Calculated properties

DFT-PBEsol run on trigonal ordered Ga2.5Al0.5As2Bi [#156] finished: calculated bandgap energy = 0.00 eV